2H-stacked MoS$_2$ (P63/mmc) in which vanadium substitutes for 2% of the molybdenum atoms (impurity density 3.7×10²⁰ cm⁻³), bulk layered crystal, periodic array of neutral dopants, at the undoped r2SCAN+rVV10 lattice; r²SCAN+rVV10 (remark: not checked against measurements); average linear lattice strain if the cell were allowed to relax: -0.122 %; lattice strain parallel to c on releasing the cell constraint: -0.488 %; strain normal to the c axis if the cell were allowed to relax: 0.061 %; dopant lattice expansion coefficient β = (Δa/a)/N: -3.30 Å3; computed bandgap variation arising from impurity-induced lattice strain alone: -0.027 eV